Calculated properties

At the harmonic transition-state theory on optB88-vdW//rev-vdW-DF2 level, the reaction Mo(acac)3* + O* → Mo(acac)2* + CH3C(O)2CHC(CH3)O* on Mo(110) (acac: acetylacetonate) (remark: the same calculation in rev-vdW-DF2 missed its lab check on barriers; a much lower path may exist; only an estimate, as no saddle converged) shows a log10 of the forward rate constant in s⁻¹ (200 °C, per site at unit coverages) of -7.2, a log10 of the forward rate constant in s⁻¹ (300 °C, per site at unit coverages) of -3.6, a log10 of the forward rate constant in s⁻¹ (400 °C, per site at unit coverages) of -1.1 and a log10 of the backward rate constant in s⁻¹ (300 °C, per site at unit coverages) of 0.4.
According to harmonic transition-state theory on RPBE//rev-vdW-DF2, Mo(HF)(NH)F_ads → Mo(NH)F_ads + HF_ads on Mo2N(001) (β phase, Mo/N surface termination) has a log10 of the forward rate constant in s⁻¹ (200 °C) of 12.3, a log10 of the forward rate constant in s⁻¹ (300 °C) of 12.5, a log10 of the forward rate constant in s⁻¹ (400 °C) of 12.6 and a log10 of the backward rate constant in s⁻¹ (300 °C, per site at unit coverages) of 12.3.